DFT results

- Li4V7O12 (space group P21): r2SCAN+U lowest optical vibration 118 cm⁻¹
- NaSn4Te5 (space group Immm), (105) surface: r2SCAN+rVV10 work function 4.63 eV
- Li4ZrO4 (space group Cmcm): r²SCAN volume 10.6 Å³/atom
- Sn2O(PO4)2 (space group C2/m): r²SCAN energy of formation -2.14 eV/atom
- Ga4SnO8 (space group C2/m), element: O, site: O3: the Bethe-Salpeter equation for an X-ray absorption spectrum (on r2SCAN's bands) (remark: at one of O's 4 sites) cross-section at the first peak of the O K edge by the Bethe-Salpeter equation 2.34 Mb
- La2Al2Ge3 (space group C2/m): linear response in r2SCAN electron-phonon coupling λ 0.61
- ScHf2Ga3 (space group Amm2): r2SCAN with spin-orbit coupling mean spin splitting at the Fermi level in r2SCAN 36 meV
- Sr2ZrO4 (space group P42/ncm), temperature: 300: HSE lattice thermal conductivity in its best direction at 300 K by the Boltzmann equation in HSE06 2.18 W/(m K), mean lattice thermal conductivity with one isotope of each element at 300 K by the Boltzmann equation in HSE06 1.85 W/(m K), share of the heat-carrying phonons' scattering that is by four-phonon collisions at 300 K by the Boltzmann equation in HSE06 16.8 %, free path beyond which half of the heat is carried at 300 K by the Boltzmann equation in HSE06 1.7 nm, lattice thermal conductivity along a at 300 K by the Boltzmann equation in HSE06 2.18 W/(m K), lattice thermal conductivity along b at 300 K by the Boltzmann equation in HSE06 2.18 W/(m K)
- BaHg2Sn2 (space group P4/nmm), spin-orbit: if heavy: the Boltzmann equation for a metal (r2SCAN, scaled by Ziman's formula, with PBEsol's spin-orbit correction) phonon-limited resistivity at 77 K by Ziman's formula in r2SCAN, with any correction for spin-orbit coupling 14.73 μΩ cm
- LiBiSiO4 (space group Pnma): HSE net moment 0.00 μB/atom
- AgAu7 (space group Fm-3m): r²SCAN density 17.64 g/cm³, energy above competing phases 1 meV/atom, cohesive energy 3.38 eV/atom, states at Fermi level 0.26 per eV per atom
- CuMnTiS4 (space group Imma): r²SCAN energy of formation -1.08 eV/atom